Calculated properties

Within DFT (PBE), LuNbO4 [P2_1, #4] is found to have an average distance between Lu and its 7 nearest neighbours of 2.254 angstrom.

Within DFT (PBEsol), Lu3YO6 [Pm, #6] is found to have an average distance between Lu and its 7 nearest neighbours of 2.316 angstrom.